An S vacancy (charge +1; spin moment 1 μB; 1.5 Å into the monolayer MoS2 from the interface; nearest its centre are S at 1.0 Å, Mo at 2.3 Å and S at 2.3 Å) in a stack of amorphous SiO2 film on a monolayer of MoS2 was studied in PBEsol on HSE06+D3(BJ) geometries (remark: atoms' shifts narrowly missed their lab check; one small model of the interface; includes a wider rearrangement of the stack; atoms move off their sites), where its initial-state Mo 3d BE with the defect minus that without it, for one atom 3.2 Å from the defect center equals 0.30 eV, its initial-state Mo 3d BE with the defect minus that without it, for one atom 3.3 Å from the defect center equals 0.34 eV, its initial-state S 2p BE with the defect minus that without it, for one atom 3.4 Å from the defect center equals 0.37 eV, its initial-state ΔBE(S 2p) due to the defect (avg. of 2 atoms, 4.0 Å from defect center) equals 0.36 eV, its initial-state ΔBE(S 2p) due to the defect (avg. of 2 atoms, 4.1 Å from defect center) equals 0.39 eV and its defect-induced chemical shift of the molybdenum 3d binding energy (initial state, one atom, lower-valued of 2 environments at 4.4 Å from the defect centre) equals 0.22 eV.
Interstitial C (0.3 Å outside the electrode's outer plane; nearest its centre are C at 0.0 Å, Mo at 2.0 Å and Mo at 2.0 Å) in a stack of a-SiO2 between two Mo(110) contacts (1.8 extra O/nm²) was studied in PBEsol on r²SCAN geometries (remark: atoms' shifts narrowly missed their lab check; one small model of the interface; the stack has a lower, rebuilt form), where its defect-induced chemical shift of the molybdenum 3d binding energy (initial state, one atom, lower-valued of 2 environments at 3.9 Å from the defect centre) equals -0.10 eV and its defect-induced Mo 3d XPS binding energy shift in the initial-state approximation, averaged over the 2 atoms forming the higher-valued of 2 sets located 3.9 Å from the center of the defect equals 0.01 eV.